B6Sb5P [P31m], shear strain of +4.5% between the [11-20] and [0001] directions / DFT-PBEsol (remark: doubtful) / ε(0) 12